Computed values

According to DFT (PBEsol), orthorhombic GaCo<sub>2</sub>BaAs [Cmme, orthorhombic] (ferromagnetically ordered) has a formation energy per atom of -0.4 eV per atom.
At the DFT (LDA) level, LaZnIn [P63mc] shows an average DOS within approximately ±0.2 eV of the Fermi level of 0.176 states/eV per atom.
At the DFT (PBEsol) level, ZnHgBe2TeSe3 [Cm] (biaxially strained by +0.8% in the (001) plane) shows a calculated minimum vertical band gap of 0.562 eV.
At the DFT (PBEsol) level, tetragonal Al<sub>5</sub>IrFe<sub>4</sub> [P4/mmm, tetragonal] ((001) biaxial strain, ε = +1.6%) shows a mean atomic volume of 12 Å3/atom.
At the DFT (PBEsol) level, trigonal GaCoSrO<sub>6</sub> [P-31c, trigonal] (remark: doubtful: two programs disagree under PBEsol) shows an average DOS within approximately ±0.4 eV of the Fermi level of 0.591 states/eV per atom and a near-E<sub>F</sub> spin polarization of -86.15 %.
At the TASK level, tetragonal ordered Sn<sub>0.125</sub>Ge<sub>0.125</sub>Si<sub>0.75</sub> [I-4, tetragonal] ((100) biaxial strain, ε = +1.2%) shows a calculated electronic band gap of 0.9 eV.
At the MACE-MPA-0 (machine-learned potential) level, rhombohedral WNb<sub>2</sub>Hf<sub>2</sub>C<sub>5</sub> [R3m, rhombohedral] shows a formation energy per atom of -0.6 eV per atom.
According to PET-MAD-S 1.6 (machine-learned potential), Ti2PBi [P63/mmc] has an incompressibility of 108 GPa.